DFT (PBEsol) gives a (100)-oriented surface of Co<sub>3</sub>NiCu<sub>2</sub> [#12] (thickness t = 8.3 Å) a calculated VBM–CBM gap of 0.00 eV.
DFT (PBEsol) gives a (11-20)-oriented surface of PdNi [#166] (thickness t = 4.0 Å) an electronic DOS in a window of about ±0.2 eV centered on the Fermi energy of 1.896 states/eV per atom, a spin polarization near the Fermi level of -75.23 % and a largest atomic spin magnetic moment of 0.909 μB.
DFT (PBE) gives a (110)-oriented surface of Mn<sub>2</sub>NiZn [#123] (thickness t = 8.2 Å) a net spin moment of 1.97 Bohr magnetons per atom.
LAK gives Al<sub>5</sub>GaN<sub>6</sub> [#157] a calculated VBM–CBM gap of 4.87 eV.
r2SCAN+D3(BJ) gives a two-dimensional structure of SnGeSSe<sub>3</sub> [#6] (1 layer thick) a mean nearest-neighbor separation of 2.541 Å, a thickness between the outermost atoms of 3.136 Å, a lattice parameter along the a axis of 3.666 Å and a cell parameter along the b axis of 6.354 Å.
DFT (PBEsol) predicts that a two-dimensional structure of B<sub>2</sub>PN has an average in-plane Young's modulus of the sheet of 177.1 N/m.
LDA+U predicts that a two-dimensional structure of CrMn<sub>2</sub>O<sub>6</sub> [#64] (1 layer thick) has a largest atomic spin magnetic moment of 3.034 μB.
rev-vdW-DF2 predicts that a (110)-oriented surface of IrCuAl<sub>2</sub> [#67] (thickness t = 6.5 Å) has an electronic DOS in a window of about ±0.2 eV centered on the Fermi energy of 0.501 states/eV per atom.
PBE+U gives oxygen-site nitrogen (N<sub>O</sub>) (next to 3 In and 1 Zn) in InGaZnO<sub>4</sub> [#160] (25% N substitution) a total spin moment per cell of 1 μB and a largest atomic spin magnetic moment of 0.644 μB.
vdW-DF-C09 predicts that a (10-10)-oriented surface of Ti<sub>2</sub>Ga [#194] (thickness t = 11.6 Å) (remark: doubtful: it includes the strain energy of another functional's geometry) has a specific surface energy of 2.55 J m⁻².
MACE-MPA-0+D3(BJ) (machine-learned potential) predicts that a (10-10)-oriented surface of In<sub>6</sub>P<sub>3</sub>SbAs<sub>2</sub> [#157] (thickness t = 12.8 Å) has a specific surface energy of 0.63 J m⁻².
WC predicts that a (111)-oriented surface of fluorite-type CoSi<sub>2</sub> [#225] (thickness t = 15.3 Å) (remark: doubtful: it includes the strain energy of another functional's geometry) has a specific surface energy of 1.65 J m⁻².